crystal  system  functional  remark  energy relative to the polar Pca21 film [meV per formula unit]
antipolar orthorhombic (Pbca) ZrO2 with N on 3.12% of the anion sites and compensating vacancies on 1.56% of the O sites  clamped to the polar phase's (001) plane at +2% biaxial strain, in its own lowest orientation, Zr32O61N2 cell  DFT-LDA  not checked against measurements  -22.4